Computed values

We ran transition-state theory on optB88-vdW//r²SCAN+rVV10 (no better than guessing on published processes) on the initial uptake of bis(ethylcyclopentadienyl)ruthenium after the inhibitor (dimethylamino)trimethylsilane (100 Pa; a layer with a one-molecule gap in each cell wherever it stays, which leaves SiOCH with none) on Si(100)-(2×1), with one OH and one H on each dimer, and every OH on the same side of the row versus methylated amorphous SiO2 (a model of SiOCH), with 2.8 Si-CH3 and 1.4 OH per nm² (precursor pressure of 10 Pa) (remark: r2SCAN+rVV10 missed its lab check on sticking probabilities; first steps on ideal surfaces, not a film's selectivity; one patch of a glass that a learned potential made; the slab may have a lower form; this approach missed its lab check on selectivity; uptake on SiOCH may be too high) and found that its log10 of the uptake rate on hydroxylated Si over that on SiOCH (250 °C) is -15.2 and its log10 of the uptake rate on hydroxylated Si over that on SiOCH (350 °C) is -13.9.